When osmium sesquisilicide (Os2Si3) in Pbcn, No. 60 ((001) biaxial strain, ε = +3%) is calculated with DFT (PBEsol), the longest distance from Os to its first shell of neighbours is 3.147 Å and the strain normal to the (001) plane is -1.971 %.

When OsFe3B4 in Pm, No. 6 ((001) biaxial strain, ε = +2%) is calculated with DFT (PBE), the longest distance from Os to its first shell of neighbours is 2.271 Å and the strain normal to the (001) plane is -2.227 %.